- 3C-SiC in F-43m, Ir on C's site, charge +1, no free-carrier scattering: PBEsol (partly with r²SCAN force constants) + T-matrix and Boltzmann transport (remark: the same calculation in r2SCAN missed its lab check on dopants that give free carriers; the defect's scattering is probably a little low; rough, as it's largely extrapolated to long waves; from a small supercell, whose images affect the defect strongly) lattice thermal conductivity at 300 K (1e21 defects/cm³) 38.0 W/(m K)